1. CrMnAlSb (space group P21), (001) surface, 5.0 Å film: DFT (PBE) surface energy 0.90 J/m²
2. CsI, (110)-oriented film, about 11 Å thick, with thallium in place of the outermost cesium: DFT (PBE) computed band gap 2.75 eV
3. (010) Ag2Ni3Sn2 surface (space group Cm), 6.0 Å thick film: r2SCAN meta-GGA work function 4.45 eV
4. rutile-type ZrO2, V_{Zr}⁰, 24 atoms/cell: DFT (PBE) net spin moment of the cell 3.999 μB, largest spin moment on one atom 0.611 μB
5. In2NP (space group P3m1), (11-20) surface, 7.6 Å film: DFT (PBEsol) ionization potential 5.26 eV
6. BaSi, (100)-oriented film, about 8 Å thick, with yttrium in place of the outermost barium: DFT (PBE) mean distance to the nearest neighbour 2.788 Å, height between the outermost atoms 4.695 Å, distance from a replaced site to the nearest atom of the rest of the film 2.933 Å
7. YTaO4 (space group Cmmm): DFT-LDA computed band gap 2.53 eV [expt.: YTaO4 (phase not stated): optical gap 5.0 eV (luminescence excitation spectrum)]
8. NiCu2 (space group Fm-3m), Mn_{Ni}, site fraction 1/8: DFT (PBEsol) substitution energy 0.54 eV
9. orthorhombic CuTe: r²SCAN+D3(BJ) energy of formation -0.05 eV per atom [expt.: formation enthalpy -6 kcal/mol (298 K)]
10. MoCoSi (space group F-43m): DFT (PBE) bulk modulus 205 GPa
11. SnGeSeTe (space group R3m): DFT (PBEsol) elastic constant C33 56.37 GPa, elastic constant C44 40.76 GPa, Poisson's ratio (Hill average) 0.226, longitudinal speed of sound in a polycrystal 3.679 km/s, transverse speed of sound in a polycrystal 2.189 km/s, elastic Debye temperature 242.9 K
12. Ge3Si7 (space group C2): r2SCAN meta-GGA lattice constant a 12.30 Å, lattice constant b 5.501 Å, lattice constant c 8.698 Å
13. H5As3O10 (space group P-1), 2D sheet, 1-layer slab: r²SCAN+D4 electron affinity 4.19 eV
14. α-GeTe (space group R3m), As_{Te}, (0001)-oriented, in-plane biaxial strain of +1%, 1 of 16 sites doped: DFT (PBEsol) lattice constant a 4.197 Å, lattice constant c 10.17 Å, mean distance from the doped site to its 6 nearest neighbours 2.798 Å, change in volume per atom -1.733 %
15. chalcopyrite CuInTe2: DFT (PBE) lattice constant a 6.294 Å, lattice constant c 12.64 Å, density 5.751 g/cm³, mean distance to the nearest neighbour 2.672 Å, shortest distance between two atoms 2.608 Å [expt.: a = 6.17 Å (298 K), density 6.1 g/cm³ (chalcopyrite)]
16. HfTiN2 (space group P4/mmm), (110) surface, 4.4 Å film: DFT (PBE) surface energy 1.38 J/m²